Simulation summary

Q: What does r²SCAN+rVV10 give for the reaction MoO2Br2 → MoO2Br2* (in which the surface's Si-N bond parts) at a full inhibitor layer of acetic acid (bound by AcOH + NH2* → C2H3O2* + NH3; 4.3 per nm²), less one molecule per cell, on non-crystalline Si₃N₄ with 4.3 surface NH₂ and 4.3 surface NH per square nanometer (1.16 nm² supercell) (remark: one patch of a glass that a learned potential made; the slab has a lower form)?
A: The d(O–Si) of the reacting pair at the TS is 1.82 Å, the d(Si–N) of the reacting pair at the TS is 2.17 Å and the d(Mo–N) of the reacting pair at the TS is 2.09 Å.